crystal, symmetry, case, theory, result, experiment
IrNiCu2Ag3, Cm, -, HSE12, density of states within about 0.2 eV of the Fermi level 0.353 states/eV per atom, -
TiCo4Ga3, Pmmm, on the lattice of MnCo4Ga3, r2SCAN meta-GGA, density of states within about 0.2 eV of the Fermi level 0.435 states/eV per atom; spin polarisation near the Fermi level 25.88 %; largest spin moment on one atom 0.721 μB, -
SrPdAuAsSb, P4/nmm, -, r2SCAN meta-GGA, density of states within about 0.2 eV of the Fermi level 0.335 states/eV per atom, -
ZrTe2, R-3m, -, HSE06+D3(BJ), density of states within about 0.2 eV of the Fermi level 0.139 states/eV per atom, -
SnPt6Ta, P4/mmm, "ε_biax = -4.5% in the (001) plane, all other strains zero", OFR2, "density of states within about 0.2 eV of the Fermi level 0.545 states/eV per atom; energy relative to the unstrained cell 130.6 meV/atom; mean in-plane stress, positive in tension -33.03 GPa", -
Ba3GeAlSn2, Imm2, -, r2SCAN meta-GGA, density of states within about 0.2 eV of the Fermi level 0.465 states/eV per atom; shear modulus (Hill average) 21.77 GPa; Young's modulus (Hill average) 53.78 GPa; Poisson's ratio (Hill average) 0.235; longitudinal speed of sound in a polycrystal 3.523 km/s; transverse speed of sound in a polycrystal 2.073 km/s, -
V2MoZrN4, P-6m2, -, WC, density of states within about 0.2 eV of the Fermi level 0.616 states/eV per atom, -
NiAgS2, P6_3/mmc, -, DFT (PBEsol), density of states within about 0.2 eV of the Fermi level 0.604 states/eV per atom, -
NiPtBi3, P21/m, +0.75% uniaxial strain along [001], DFT (PBEsol), "density of states within about 0.2 eV of the Fermi level 0.503 states/eV per atom; energy relative to the unstrained cell 0.128 meV/atom; uniaxial stress, positive in tension 0.387 GPa", -
HfTaSi3C5, Cm, -, DFT-LDA, density of states within about 0.2 eV of the Fermi level 0.206 states/eV per atom, -
PbCo2Fe, Fm-3m, -, r²SCAN+SOC, "density of states within about 0.2 eV of the Fermi level 0.179 states/eV per atom; largest spin moment on one atom 3.161 μB; largest orbital moment on one atom, in size 0.063 μB", -
Heusler Co2MnGa, Fm-3m, -1.6% uniaxial strain along [110], r2SCAN meta-GGA, density of states within about 0.2 eV of the Fermi level 0.570 states/eV per atom; mean Fermi velocity 2.295 10⁵ m/s; spin polarisation near the Fermi level 30.53 %; largest spin moment on one atom 2.829 μB, "unstrained Co2MnGa (L21, Fm-3m): ordered moment 3 μB (for Mn)"